DFT results

Be1 S2 Zn1 [Pna2₁]
functional: r2SCAN+rVV10
volumetric mass density: 3.45 g/cc
decomposition energy ΔEd (compound minus competing phases): 12 meV/atom
energy of cohesion: 4.02 eV/atom

ordered Mg₀.₉₃₇₅Zn₀.₀₆₂₅GeSb₁.₉₃₇₅P₀.₀₆₂₅ [P1]
functional: HSEsol
volumetric mass density: 4.66 g/cc
decomposition energy ΔEd (compound minus competing phases): 97 meV/atom

Li4Sc7Zr10N19 [P-3m1]
functional: r2SCAN meta-GGA
volumetric mass density: 5.55 g/cc
energy of cohesion: 6.42 eV/atom
DOS at the Fermi level: 0.173 per eV per atom

IrO3 [Pnna]
functional: r2SCAN meta-GGA
volumetric mass density: 7.75 g/cc
decomposition energy ΔEd (compound minus competing phases): 154 meV/atom
energy of cohesion: 4.48 eV/atom

Na3 Nb4 O12 Sr1 [Im3̄]
functional: r2SCAN meta-GGA
volumetric mass density: 4.94 g/cc
decomposition energy ΔEd (compound minus competing phases): -12 meV/atom
energy of cohesion: 6.10 eV/atom
DOS at the Fermi level: 0.16 per eV per atom

O5 S1 Si3 [C2/m]
functional: r2SCAN+rVV10
volumetric mass density: 1.86 g/cc
decomposition energy ΔEd (compound minus competing phases): 92 meV/atom
energy of cohesion: 6.11 eV/atom

As1 Ba1 Mn2 N1 [Cmcm]
functional: r2SCAN meta-GGA
volumetric mass density: 5.93 g/cc
decomposition energy ΔEd (compound minus competing phases): 90 meV/atom
energy of cohesion: 4.03 eV/atom

Ga1 S2 Y1 [R3̄m]
functional: r2SCAN meta-GGA
volumetric mass density: 3.86 g/cc
decomposition energy ΔEd (compound minus competing phases): 176 meV/atom
energy of cohesion: 4.74 eV/atom

As1 B7 P6 [C2]
functional: r2SCAN meta-GGA
volumetric mass density: 3.34 g/cc
decomposition energy ΔEd (compound minus competing phases): 8 meV/atom
energy of cohesion: 5.18 eV/atom

LiAlSn2F12 [P-31c]
functional: r2SCAN meta-GGA
volumetric mass density: 4.21 g/cc
decomposition energy ΔEd (compound minus competing phases): 12 meV/atom
energy of cohesion: 4.42 eV/atom

Ba4 Ir1 O7 [Pc]
functional: r2SCAN meta-GGA
volumetric mass density: 6.90 g/cc
decomposition energy ΔEd (compound minus competing phases): -34 meV/atom
energy of cohesion: 5.28 eV/atom

As7 Be8 Eu1 Na7 O32 Si1 [I4̄]
functional: r2SCAN meta-GGA
volumetric mass density: 3.53 g/cc
decomposition energy ΔEd (compound minus competing phases): 23 meV/atom
energy of cohesion: 4.99 eV/atom